{"compound": "BaLa2O4", "space_group": "Fd-3m", "method": "r²SCAN+rVV10", "theoretical density [g/cm^3]": 5.57, "energy above the lowest-energy combination of other phases [meV atom⁻¹]": 46, "E_coh [eV/atom]": 6.60}
{"compound": "Nd6RhTe5", "space_group": "#12", "method": "r²SCAN", "theoretical density [g/cm^3]": 6.98, "energy above the lowest-energy combination of other phases [meV atom⁻¹]": -36, "DOS at the Fermi level [per eV per atom]": 0.51}
{"compound": "Cu2CoSiO5", "space_group": "#12", "method": "r²SCAN+U", "theoretical density [g/cm^3]": 4.75, "energy above the lowest-energy combination of other phases [meV atom⁻¹]": 37}
{"compound": "ScNi3As2", "space_group": "#12", "method": "DFT-LDA", "theoretical density [g/cm^3]": 7.75, "energy above the lowest-energy combination of other phases [meV atom⁻¹]": 7, "DOS at the Fermi level [per eV per atom]": 0.53}
{"compound": "Sc2CBi", "space_group": "#194", "method": "GGA-PBEsol", "theoretical density [g/cm^3]": 7.05, "energy above the lowest-energy combination of other phases [meV atom⁻¹]": -57, "DOS at the Fermi level [per eV per atom]": 0.29}
{"compound": "Mg2HgCdS4", "space_group": "#121", "method": "r²SCAN+rVV10", "theoretical density [g/cm^3]": 4.27, "energy above the lowest-energy combination of other phases [meV atom⁻¹]": 44, "E_coh [eV/atom]": 3.31}
{"compound": "MgZn2-type W2Ni3Si", "method": "r²SCAN", "theoretical density [g/cm^3]": 13.17, "energy above the lowest-energy combination of other phases [meV atom⁻¹]": 7, "E_coh [eV/atom]": 6.06, "DOS at the Fermi level [per eV per atom]": 0.66}
{"compound": "SmAg4Cd2", "space_group": "#139", "method": "r²SCAN", "theoretical density [g/cm^3]": 9.44, "energy above the lowest-energy combination of other phases [meV atom⁻¹]": -4, "DOS at the Fermi level [per eV per atom]": 0.50}
{"compound": "La2SnTe", "space_group": "#63", "method": "r²SCAN", "theoretical density [g/cm^3]": 6.51, "energy above the lowest-energy combination of other phases [meV atom⁻¹]": 41, "E_coh [eV/atom]": 4.74, "DOS at the Fermi level [per eV per atom]": 0.52}
{"compound": "MgB4", "space_group": "#62", "method": "r²SCAN", "theoretical density [g/cm^3]": 2.53, "energy above the lowest-energy combination of other phases [meV atom⁻¹]": -7, "E_coh [eV/atom]": 5.47, "experimental value": "density = 2.495 g/cm³ (pycnometry)"}
{"compound": "MnHf15O32", "space_group": "P1", "method": "r²SCAN", "theoretical density [g/cm^3]": 10.12, "energy above the lowest-energy combination of other phases [meV atom⁻¹]": 43, "E_coh [eV/atom]": 7.60}
{"compound": "Sr2InTaO6", "space_group": "#87", "method": "r²SCAN", "theoretical density [g/cm^3]": 7.01, "energy above the lowest-energy combination of other phases [meV atom⁻¹]": 7, "E_coh [eV/atom]": 6.05}